According to RPBE, L12 Au3Ni (Pm-3m) has a K0 of 139 GPa.
At the MACE-MPA-0 (machine-learned potential) level, GeZn2O3 (C2) shows a K0 of 102 GPa.
According to PET-MAD-S 1.6 (machine-learned potential), GaInAsSb (P3m1) (constrained to the InAlAsSb lattice) has a K0 of 50 GPa.
At the MACE-MPA-0 (machine-learned potential) level, Bi2GaAu (P4/mmm) shows a K0 of 60 GPa.
According to SevenNet-l3i5 (machine-learned potential), Hf2TiCN2 (P3m1) has a K0 of 233 GPa.
According to MACE-MPA-0 (machine-learned potential), Al2ScInN4 (P2/m) has a K0 of 212 GPa.
At the PET-OMAD-S (machine-learned potential) level, ordered AlP0.25As0.75 (I-42m) shows a K0 of 71 GPa.
At the GFN1-xTB (tight binding) level, ordered Si0.5Sn0.5 (P6_3/mmc) shows a K0 of 70 GPa.
At the PET-MAD-S 1.6 (machine-learned potential) level, ordered In0.5Al0.5P (P3m1) shows a K0 of 72 GPa.
At the DFT (PBEsol) level, ZnCa3Se4 (Pm-3m) shows a K0 of 55 GPa.
Experiment gives InAs (zincblende, F-43m) a bulk modulus of 58.1 GPa. At the GFN1-xTB (tight binding) level, wurtzite indium(III) arsenide shows a K0 of 53 GPa.
At the DFT (PBE) level, YGaN2 (P3m1) shows a K0 of 118 GPa.
At the SevenNet-l3i5 (machine-learned potential) level, TaZrBaNaO6 (F-43m) shows a K0 of 166 GPa.
At the DFT (PBEsol) level, Zn2CdSe3 (P6_3mc) shows a K0 of 59 GPa.
According to MACE-MPA-0 (machine-learned potential), AlGa3InAs5 (C2) (ordered C2 structure with 50% unlike-atom pairs) has a K0 of 61 GPa.
As measured, Sb (rhombohedral, R-3m) has a bulk modulus of 38.2 GPa. According to vdW-DF, Sb (Pm-3m) (started as Pm-3m) has a K0 of 45 GPa.